DFT results

rhombohedral Bi1 N9 in R-3 | HSE06+BSE | ground-state direct-exciton binding energy 1.384 eV | excitation energy of the lowest-lying bright excitonic state 3.083 eV